Compound	Space group	Case	Theory	Remark	Result
Ca3ScNSb2	Immm	-	revTPSS	-	density of states N(E) averaged over approximately EF ± 0.2 eV 0.025 states/eV per atom
Co3Ni2	P4/mmm	-	hybrid DFT (HSE06)	-	density of states N(E) averaged over approximately EF ± 0.2 eV 0.477 states/eV per atom; spin polarisation in the vicinity of the Fermi level -54.81 %; highest spin moment of any atom 2.145 Bohr magnetons
Ti4PbSn	P-6m2	-	LAK	-	density of states N(E) averaged over approximately EF ± 0.2 eV 0.527 states/eV per atom
Hf2PdP	Cmcm	-	DFT (PBEsol)	-	density of states N(E) averaged over approximately EF ± 0.2 eV 0.604 states/eV per atom
Ba2ScMoO6	C2/m	with the lattice vectors of Ca2ScMoO6	DFT (PBEsol)	-	density of states N(E) averaged over approximately EF ± 0.2 eV 0.238 states/eV per atom
Co2Pd2Cu3	Imm2	+2% [100] uniaxial strain, lateral dimensions fixed	DFT (r2SCAN)	-	density of states N(E) averaged over approximately EF ± 0.2 eV 0.647 states/eV per atom; spin polarisation in the vicinity of the Fermi level -54.65 %; highest spin moment of any atom 2.175 Bohr magnetons; energy relative to the unstrained structure 3.770 meV per atom; uniaxial tensile stress (negative in compression) 4.176 GPa
Ca2IrZnC	P4/mmm	at 20 GPa	MGGAC	-	density of states N(E) averaged over approximately EF ± 0.2 eV 0.418 states/eV per atom
Y2ZrO3	P-3m1	-	DFT (r2SCAN)	-	density of states N(E) averaged over approximately EF ± 0.2 eV 0.382 states/eV per atom
ZrSe	P-62m	-	MS0	-	density of states N(E) averaged over approximately EF ± 0.2 eV 0.300 states/eV per atom
URuSb2	P4/nmm	-	PBEsol+SOC	doubtful	density of states N(E) averaged over approximately EF ± 0.2 eV 1.357 states/eV per atom; highest spin moment of any atom 0.541 Bohr magnetons; maximum absolute site-resolved orbital moment m_orb 0.830 Bohr magnetons
cubic Laves phase UIr2	-	-	DFT (r2SCAN)	-	density of states N(E) averaged over approximately EF ± 0.2 eV 1.301 states/eV per atom; spin polarisation in the vicinity of the Fermi level 28.79 %; highest spin moment of any atom 2.077 Bohr magnetons
TbPdC2	Amm2	-	PBEsol+U	-	density of states N(E) averaged over approximately EF ± 0.2 eV 0.298 states/eV per atom; mean Fermi speed 4.006 10⁵ m/s; spin polarisation in the vicinity of the Fermi level 27.26 %; highest spin moment of any atom 5.966 Bohr magnetons
Fe6Co2PtNi	P4mm	-	mBEEF	-	density of states N(E) averaged over approximately EF ± 0.2 eV 0.444 states/eV per atom; spin polarisation in the vicinity of the Fermi level -41.18 %; highest spin moment of any atom 3.148 Bohr magnetons
W4Mo3	R-3m	-	SCAN+rVV10	-	density of states N(E) averaged over approximately EF ± 0.2 eV 0.465 states/eV per atom
TiMoPt4Ag2	P-4m2	-	DFT (PBEsol)	-	density of states N(E) averaged over approximately EF ± 0.2 eV 0.940 states/eV per atom; spin polarisation in the vicinity of the Fermi level 33.30 %; highest spin moment of any atom 1.783 Bohr magnetons
Ti3SiB	Cmcm	-	HSEsol	-	density of states N(E) averaged over approximately EF ± 0.2 eV 0.475 states/eV per atom